First-principles data

- Rh(CH2CHCH2)* + H* -> Rh* + CH3CHCH2* on rhodium(211): harmonic transition-state theory on rev-vdW-DF2 (remark: this method missed its lab check on barriers) log10 of the forward rate constant in s⁻¹ (200 °C, per site at unit coverages) 5.7, log10 of the forward rate constant in s⁻¹ (300 °C, per site at unit coverages) 7.0, log10 of the forward rate constant in s⁻¹ (400 °C, per site at unit coverages) 7.8, log10 of the backward rate constant in s⁻¹ (300 °C, per site at unit coverages) 10.8
- CH3CH2CH3(ads) → CH3CH2CH2(ads) + H(ads) on the Mo(111) surface: harmonic transition-state theory on rev-vdW-DF2 (remark: this method missed its lab check on barriers) log10 of the forward rate constant in s⁻¹ (200 °C) 7.9, log10 of the forward rate constant in s⁻¹ (300 °C) 8.7, log10 of the forward rate constant in s⁻¹ (400 °C) 9.2, log10 of the backward rate constant in s⁻¹ (300 °C, per site at unit coverages) 4.9, log10 of the reaction probability per collision from the gas (300 °C) -3.4
- the reaction CH3CH(CH3)CH2CH(CH3)CH3* → CH3CH(CH3)CH2C(CH3)CH3* + H* on Ru(10-15): harmonic transition-state theory on rev-vdW-DF2 (remark: this method missed its lab check on barriers) log10 of the forward rate constant in s⁻¹ (200 °C) 8.0, log10 of the forward rate constant in s⁻¹ (300 °C) 8.8, log10 of the forward rate constant in s⁻¹ (400 °C) 9.4, log10 of the backward rate constant in s⁻¹ (300 °C, per site at unit coverages) 6.5, log10 of the reaction probability per collision from the gas (300 °C) 0.0
- reaction NiCl2* + SiI3* → NiCl* + SiClI3* on Ni-terminated δ-Ni2Si(100) (axes b < a < c): harmonic transition-state theory on r2SCAN+rVV10//rev-vdW-DF2 (remark: the same calculation in rev-vdW-DF2 missed its lab check on barriers; the path may rise further; only an estimate, as no saddle converged; further bonds break past the saddle) log10 of the forward rate constant in s⁻¹ (200 °C, per site at unit coverages) -1.5, log10 of the forward rate constant in s⁻¹ (300 °C, per site at unit coverages) 1.1, log10 of the forward rate constant in s⁻¹ (400 °C, per site at unit coverages) 2.9, log10 of the backward rate constant in s⁻¹ (300 °C, per site at unit coverages) 13.1
- the reaction AlBr* → Al* + Br* on Al-terminated γ-TiAl(110): harmonic transition-state theory on optB88-vdW//rev-vdW-DF2 (remark: the same calculation in rev-vdW-DF2 missed its lab check on barriers) log10 of the forward rate constant in s⁻¹ (200 °C) 3.3, log10 of the forward rate constant in s⁻¹ (300 °C) 4.9, log10 of the forward rate constant in s⁻¹ (400 °C) 6.0, log10 of the backward rate constant in s⁻¹ (300 °C, per site at unit coverages) 11.5, log10 of the reaction probability per collision from the gas (300 °C) 0.0
- oxygen loss from adsorbed MoO2Cl (MoO2Cl* → MoOCl* + O*) on the Mo/Si-terminated (110) slab of tetragonal MoSi2: harmonic transition-state theory on rev-vdW-DF2 (remark: this method missed its lab check on barriers) log10 of the forward rate constant in s⁻¹ (200 °C) 9.7, log10 of the forward rate constant in s⁻¹ (300 °C) 10.1, log10 of the forward rate constant in s⁻¹ (400 °C) 10.4, log10 of the backward rate constant in s⁻¹ (300 °C, per site at unit coverages) 7.5
- AlCl3(ads) → AlCl2(ads) + Cl(ads) on the Ir(111) surface: harmonic transition-state theory on RPBE//rev-vdW-DF2 log10 of the forward rate constant in s⁻¹ (200 °C) 8.8, log10 of the forward rate constant in s⁻¹ (300 °C) 9.5, log10 of the forward rate constant in s⁻¹ (400 °C) 10.0, log10 of the backward rate constant in s⁻¹ (300 °C, per site at unit coverages) 9.8, log10 of the reaction probability per collision from the gas (300 °C) -0.6
- splitting of cyclo[CH2CH2CH2CHCH] into cyclo[CH2CH2CHCHCH] and atomic hydrogen on silicon-terminated IrSi(011) (all species adsorbed, axes b < a < c): harmonic transition-state theory on rev-vdW-DF2 (remark: this method missed its lab check on barriers) log10 of the forward rate constant in s⁻¹ (200 °C) 7.4, log10 of the forward rate constant in s⁻¹ (300 °C) 8.5, log10 of the forward rate constant in s⁻¹ (400 °C) 9.3, log10 of the backward rate constant in s⁻¹ (300 °C, per site at unit coverages) 5.5, log10 of the reaction probability per collision from the gas (300 °C) -0.1